According to DD-r2SCAN, a substitutional carbon impurity at the oxygen site complexed with a substitutional tin impurity at the hafnium site in monoclinic HfO2 (lowest formation energy configuration for each q) (remark: its two charges lie on unlike sites or axes; not checked against measurements) has a trap level E_t − E_v (−2/+2) of 3.39 eV, a pressure coefficient of the (+2/-2) transition level relative to the valence band maximum of 11 meV/GPa and a pressure coefficient of E_C − ε(+2/-2) of -3 meV/GPa.
According to PBEsol on HSE06 geometries, Ni on Si's site in Si2N2O in Cmc21 (charge -1, spin 3/2, about C1 symmetry, nucleus: Si with 1 O at 1.63 Å and 3 N at 1.68 to 1.73 Å, 3.0 Å from the atom with the most spin) has a N↑ − N↓ in the atom's Voronoi cell of 0.011 electrons.
At the HSE06 hybrid DFT level, a substitutional strontium impurity at the aluminum site in YAG (Y3Al5O12) in #230 (substitutional site 16a, coordination number 6 with O ligands, mean bond length at the site 1.92 Å) shows a minimum Sr–O interatomic distance in charge state +1 of 2.30 Å, a displacement of Sr from the lattice site in charge state +1 of 0.26 Å, a minimum Sr–O interatomic distance in charge state -1 of 2.30 Å and a displacement of Sr from the lattice site in charge state -1 of 0.00 Å.
According to r2SCAN-D4/SMD//B3LYP-D4, the aqueous cleavage of the Zn-Te bond of Zn(OH)(H2O)2-TeH (a cluster model of ZnTe) by HBr (3 further explicit waters, etchant at 1 mol/L, its parts already together, a path on which the metal first binds the new group) (remark: this method missed its lab check; the change with temperature is unreliable; the metal has fewer neighbors than in many solids, so may react far more easily than its film; the metal may hold too few waters; ωB97M-V's barriers on metals are below measured ones) has a log₁₀(k_TST/s⁻¹) per bond (80 °C, [preassociated etchant] = 1 M) of 5.6.
At the rev-vdW-DF2 on r2SCAN+rVV10 geometries level, Ta adatom on freestanding pristine 1H-WSe2 monolayer, biaxially stretched by 4% (remark: not checked against measurements; may not be converged) shows a through-plane migration barrier across the sheet from the deepest site of 4.52 eV.
According to r2SCAN meta-GGA, diffusion of magnesium-site beryllium via magnesium vacancies in MgO in #225 (path: the lowest for long-range travel, charge -2) (remark: a rival form or path lies close; not checked against measurements) has a migration volume ΔV_m = ∂E_m/∂P of 4.4 Å³, a strain derivative of the migration barrier for biaxial strain in the (001) plane (tensile positive), minimum over orientations of -101 meV/%, a rate of change of the diffusion barrier with equibiaxial tensile strain in the (001) plane, highest value over orientations of -38 meV/%, a lower limit over orientations of the slope of hopping barrier versus tensile strain, uniaxial loading along [110] of -142 meV/% and a maximum strain derivative of the migration barrier over orientations, uniaxial stress along [110] (tensile strain positive) of 46 meV/%.
According to HSE06 hybrid DFT, interstitial C next to interstitial O in 4H-SiC in P63mc (net spin 1 μB at charge -1 and 0 μB at charge -2) (remark: such values missed their lab check) has a PL band width W(0 K) for hole capture by the -2 state of 0.35 eV.
At the RPBE//rev-vdW-DF2 level, the dissociation of adsorbed C2H4 into adsorbed CH2CH and H on the Si/Ti-terminated Ti5Si3(0001) surface (remark: not checked against measurements; the program warned about an electronic state) shows a ΔE_r (each adsorbed species calculated separately) of -0.81 eV.
According to LAK on r2SCAN geometries, an O atom (bonded to 1 Ga and 3 Zn; 3.88 Å from the defect) at interstitial H (charge -1; as a hydroxyl; nearest metals Zn at 2.3 Å, Zn at 2.3 Å, Zn at 2.4 Å, Zn at 2.4 Å and Zn at 2.5 Å) in amorphous Ga-Zn oxide (Ga:Zn = 1:5) (remark: such values missed their lab check; a learned potential made the glass; it may ionize in a larger cell; metals trap two of the electrons, and in HSE06 such forms are almost never as stable as charge +1; includes a lasting rearrangement of the glass) has a C_Q(¹⁷O) of -2.52 MHz.
At the PBEsol on rescaled r2SCAN geometries level, a freestanding 1.13 nm (11-20) film of MoP in #187 (7-atomic-layer slab, ordered Cl adsorption on the top side at a coverage of 5.6 × 10¹⁴ atoms/cm², conduction along [0001] at 300 K) (remark: not checked against measurements; functionals differ widely on its moments; the adsorbed atoms are so close that they probably repel and overlap) shows a ballistic electrical conductance per unit width with a rigid -0.2 eV shift of the Fermi level of 6.23 G₀/nm, a ballistic electrical conductance per unit width with a rigid -0.1 eV shift of the Fermi level of 6.08 G₀/nm, a ballistic electrical conductance per unit width with a rigid +0.1 eV shift of the Fermi level of 6.84 G₀/nm and a ballistic electrical conductance per unit width with a rigid +0.2 eV shift of the Fermi level of 6.69 G₀/nm.
At the r2SCAN on HSE06 geometries level, a substitutional aluminum impurity at the boron site complexed with a substitutional beryllium impurity at the boron site in h-BN (at the measured lattice, charge 0, spin 1/2, about C1 symmetry, nucleus: N with 2 B at 1.41 Å and 1 Be at 1.55 Å, 2.55 Å from the atom with the most spin) (remark: in a test radical the isotropic part was over 25% off the all-electron value) shows an a_iso(¹⁴N) of 9.42 MHz and a ¹⁴N anisotropic hyperfine constant b (A∥ = a + 2b) of 4.17 MHz.
At the LAK on r2SCAN geometries level, an O atom (bonded to 2 In and 2 Ga; 2.54 Å from the defect) at an O vacancy with one H 4.3 Å away (charge -1; as H on metal; the missing O was bonded to 1 In and 2 Ga; the metals nearest to the vacant site are Ga at 1.6 Å, Ga at 1.7 Å, In at 1.8 Å, Ga at 2.7 Å and Ga at 4.2 Å) in amorphous In-Ga-O with In:Ga = 1:1 (remark: such values missed their lab check; a learned potential made the glass; metals trap two of the electrons, and in HSE06 such forms are almost never as stable as charge +1; the sign means little, as η is near 1) shows a C_Q(¹⁷O) of -2.55 MHz.
At the r2SCAN meta-GGA level, GaP in #216 (pure shear stress on the (111) plane in the [1-10] direction) shows an effective elastic constant of the slowest sound wave at shear strain γ = 28% of 6.0 GPa.
At the r2SCAN meta-GGA level, a substitutional boron impurity at the aluminum site complexed with a substitutional sulfur impurity at the nitrogen site in wurtzite AlN (lowest formation energy configuration for each q) (remark: not checked against measurements) shows an Ω_rel for q = -1 with E_F at the valence-band maximum of 7.1 Å³, a ΔV_rel (q = -1, E_F = E_C) of 0.4 Å³, a strain derivative of the defect formation energy, dE_f/dε, for biaxial tension in the (001) plane, q = -1, E_F at the VBM of -225 meV/%, a rate of change of the formation energy with uniaxial-stress tensile strain along [100], q = -1, Fermi energy at the valence band edge, lowest value over orientations of -120 meV/% and a max ∂E_form/∂ε for [100] uniaxial stress, tension positive, maximum taken over orientations, charge state q = -1, ε_F = VBM of 0 meV/%.
According to r2SCAN molecular dynamics, the recoil ejection of SiF from the surface of F-modified H-Si(110) (originally one H on each top Si, 2.4 F/nm² in place of H) (10.07 eV of recoil energy imparted along the outward normal to the entire SiF moiety, attached via 3 Si–Si bonds with its Si lying 1.31 Å beneath the topmost atom, 1.25 nm² simulation cell, 0 K, single run) has a potential energy change ΔV at 8.34 fs along the trajectory of 0.93 eV, a potential energy change ΔV at 17.09 fs along the trajectory of 2.53 eV, a potential energy change ΔV at 27.59 fs along the trajectory of 4.37 eV, a potential energy change ΔV at 39.59 fs along the trajectory of 5.70 eV, a potential energy change ΔV at 53.09 fs along the trajectory of 6.39 eV and a potential energy change ΔV at 71.09 fs along the trajectory of 7.07 eV.
According to ωB97M-V/C-PCM//B3LYP-D4, the aqueous cleavage of the Si-Br bond of Si(SiH3)3-Br (a cluster model of silicon after a halogen's etch) by OH⁻ (2 further explicit waters, etchant at 1 mol/L, direct path with no adduct) (remark: this method missed its lab check; the change with temperature is unreliable; rough, as its top isn't a saddle) has a per-bond log10 TST rate (rate in s⁻¹) for 1 M etchant at T = 80 °C of 6.6.
At the PBE0-D3(BJ)//ωB97X-D3(BJ) level, the gas-phase dissociative ionization e⁻ + BMe3(NHMe2) → BMe3⁺ + HNMe2 + 2 e⁻ (remark: not checked against measurements) shows a thermochemical reaction threshold ΔE(0 K) of 10.35 eV.
According to r2SCAN+rVV10, nitrogen-doped t-HfO2 (P42/nmc), anion-site dopant fraction 3.12%, compensating oxygen-vacancy fraction 1.56% of O sites (in-plane lattice fixed to that of the (001)-oriented polar phase under -2% biaxial strain, own lowest-energy orientation, Hf32O61N2 supercell) (remark: the tetragonal cell is distorted, and is tetragonal only on average) has a density of 10.665 g/cc and an effective polar phonon frequency of 235 cm^-1.
At the LAK ΔSCF on r2SCAN geometries level, a Zn atom (neighbours O at 1.98, 1.98, 2.03 and 2.05 Å; nearest metal Zn at 3.04 Å; 2.46 Å from the defect) at an O vacancy (charge +2; the missing O was bonded to 3 In and 2 Zn; nearest metals In at 2.3 Å, Zn at 2.5 Å, In at 2.5 Å, Zn at 2.5 Å and In at 2.6 Å) in In-Ga-Zn oxide (amorphous, 4:1:1 metal atomic ratio) (remark: not checked against measurements; a learned potential made the glass; includes a lasting rearrangement of the glass; without the cell's charged background, about 0.2 eV higher per unit of positive charge) shows a Zn 2p BE shift vs. mean Zn BE of the defect-free film of 0.19 eV.
At the HSE06 on r2SCAN geometries level, the recoil ejection of GeH from the surface of Si0.5Ge0.5(100)-(2×1):H surface with one H bonded to each dimer atom (kick 50° from the outward normal at a random open azimuth to the group GeH as a whole, which has 2 Ge-Ge and 1 Ge-Si bonds to the surface and whose Ge lies 1.45 Å below the highest atom, 1.22 nm² cell at 0 K) (remark: not checked against measurements) shows a ΔE for removal of neutral GeH to infinity (all atoms frozen) of 6.12 eV.
According to DFT (PBEsol), Mo in the symmetric tilt Σ3(112)/[1-10] GB of fcc Cu (solute coverage of one atom per 0.63 nm²) (remark: the same calculation in r2SCAN missed its lab check) has a min E_seg vs. substitutional solute in bulk Cu (E_seg < 0: segregation favored) of -0.22 eV.
At the r2SCAN on HSE06 geometries level, a substitutional gallium impurity at the aluminum site complexed with a substitutional magnesium impurity at the aluminum site in sapphire (Al2O3) (charge +1, spin 1, about C1 symmetry, nucleus: O with 4 Al at 1.88 to 2.05 Å, 7.2 Å from the atom with the most spin) (remark: in a test radical the isotropic part was over 25% off the all-electron value) shows a ¹⁷O Fermi contact term of -14.7 MHz and a ¹⁷O dipolar hyperfine coupling T (A∥ = a_iso + 2T) of -16.1 MHz.
According to r2SCAN on PBEsol geometries, niobium atoms randomly occupying tungsten lattice sites in W in #229 (12.0 for every 100 atomic sites of the perfect crystal) has an approximate W share of the projected DOS at the Fermi level of 88 % and an approximate Nb share of the projected DOS at the Fermi level of 12 %.
According to RPBE//r2SCAN+rVV10, the etch step *GaBr2 + HBr(g) → *GaBr2-Br + H (on 1 As), where Br is shared with In (HBr splitting its H-Br bond; once the site has reacted with 2 HBr) on bare In0.5Ga0.5As(110) (1.46 nm² cell) (remark: not checked against measurements; the alloy is an ordered stand-in) has a reactant adsorption energy (negative if bound) of 0.03 eV and a relative energy of the product (separated reactants = 0) of -0.29 eV.